Computed values

HSE06 on r2SCAN geometries predicts that P63mc 4H-SiC with 6.25% Zn occupancy of the Si sublattice (3.0×10²¹ cm⁻³) (ordered neutral h-site dopants, 4 C neighbors, undoped-host lattice (r2SCAN), site sym. 3m, w/o SOC) (remark: not checked against measurements; another form is close in energy, and other methods may prefer it; unreliable, as the coarse k-mesh may polarize the carriers falsely; its carriers are neither clearly free nor bound) has a spin splitting at the bottom of the conduction band (E_minority − E_majority) of 0.005 eV.